Computed values

gaseous Sc(OH)(OEt)2⁻ (doublet, anion of: diethoxo(hydroxo)scandium) was studied in ωB97X-D3(BJ), where its shortest Sc–O bond length (central atom to ligand) equals 1.923 Å, its longest Sc–O distance from the central atom to a ligand equals 1.953 Å, its smallest O–Sc–O bond angle equals 112 ° and its largest oxygen–scandium–oxygen bond angle equals 113 °.